[r2SCAN meta-GGA] a-In-Zn-O (cation ratio In:Zn = 1:2), Zn atom (bonded to 3 O and 1 H; to 4 O without the defect; 1.63 Å from the defect) at an O vacancy holding one H (charge -1; as H on metal; the missing O was bonded to 3 Zn; nearest metals Zn at 1.7 Å, Zn at 1.7 Å, Zn at 2.8 Å, Zn at 3.1 Å and In at 3.1 Å) (remark: not checked against measurements; a learned potential made the glass; it may ionize in a larger cell; metals trap two of the electrons, and in HSE06 such forms are almost never as stable as charge +1; includes a lasting rearrangement of the glass; without the cell's charged background, about 0.2 eV higher per unit of positive charge; with the core hole its sign may differ): initial-state Zn 1s core-level shift (CLS) from the mean Zn binding energy in the defect-free film = 0.33 eV, initial-state zinc 1s core-electron binding energy minus that of the same atom without the defect = 0.17 eV
[r2SCAN+rVV10] clean GaN(10-10), reaction H2O(g) → OH* + H* (dissociative adsorption; OH goes to the Ga atom and H to the N atom) at two top atoms that face each other across a trough (bare Ga and bare N), 1.32 nm² cell: ZPE(product) − ZPE(separated reactants) = 0.09 eV